First-principles data

trigonal HfGe2O6 (space group P-31m) by r²SCAN -> energy of formation -2.5 eV per atom
ArTlTaCl6 (space group F-43m) by r2SCAN+rVV10 -> energy of formation -1.4 eV per atom
V3Ni3Pt4Be2 (space group I-4m2) by r²SCAN -> energy of formation -0.4 eV per atom
cubic TiTaNbMo (space group F-43m) by r2SCAN+rVV10 -> energy of formation 0.0 eV per atom